{"formula": "Mo2Co4PtGeSi4", "sg": "I4mm, #107", "xc": "MACE-MPA-0 (machine-learned potential)", "remark": "without LO-TO splitting", "highest-frequency Γ mode without LO–TO splitting [1/cm]": 399}
{"formula": "Mg2Hf2Nb", "sg": "I4/mmm, #139", "xc": "PET-OMat-S (machine-learned potential)", "remark": "doubtful: it relaxed to a cell whose proportions differ from the given one's by over 8%; without LO-TO splitting", "highest-frequency Γ mode without LO–TO splitting [1/cm]": 244}
{"formula": "YPO4", "sg": "P6_222, #180", "xc": "HSE", "remark": "doubtful", "orientationally averaged effective hole mass (harmonic average) [m_e]": 3.430}
{"formula": "CaCd2SSe2", "sg": "Imm2, #44", "xc": "BEEF-vdW", "V/N [Å³ per atom]": 31.0}
{"formula": "ZrTaGaC", "sg": "P-3m1", "xc": "PET-MAD-S 1.6 (machine-learned potential)", "elastic stiffness c44 [GPa]": 124.4, "Poisson's ratio (Hill)": 0.234, "longitudinal sound speed in the polycrystalline material [km s⁻¹]": 5.597, "polycrystalline transverse sound velocity [km s⁻¹]": 3.300, "ΘD (elastic) [K]": 436.2}
{"formula": "ordered W0.75Mo0.25O3", "sg": "I4mm, #107", "xc": "GGA-PBEsol", "V/N [Å³ per atom]": 13.9}
{"formula": "ordered Ga0.25Al0.75As0.5P0.5", "sg": "Pm, #6", "case": "-3% strain applied along the [010] axis", "xc": "GGA-PBEsol", "theoretical VBM–CBM gap [eV]": 1.03}
{"formula": "Au8In3Sn", "sg": "R3m, #160", "xc": "optPBE-vdW", "ΔEf [eV atom⁻¹]": -0.05}
{"formula": "La4Ga3FeO12", "sg": "P-1", "xc": "B1WC", "theoretical VBM–CBM gap [eV]": 2.71}
{"formula": "ordered Hf2Fe2CuRhAl0.5In1.5", "sg": "Fmm2, #42", "case": "(001) plane strained biaxially by -0.5%", "xc": "HSE12s", "average DOS within approximately ±0.4 eV of the Fermi level [states/eV per atom]": 0.248, "spin polarization around the Fermi energy [%]": 11.50, "largest on-site spin moment [μ_B]": 2.899}
{"formula": "PbHfS3", "sg": "R-3", "case": "+1.5% shear strain between [11-20] and [0001]", "xc": "SevenNet-l3i5 (machine-learned potential)", "strain-induced change in total energy [meV atom⁻¹]": 0.245, "tangential stress [GPa]": 0.207}
{"formula": "ordered Cd0.4Hg0.6S0.4Te0.6", "sg": "Imm2, #44", "case": "pressure: 1.5 GPa", "xc": "r²SCAN", "maximum first-shell bond length around mercury [Å]": 3.124, "dilatation ΔV/V [%]": -2.756}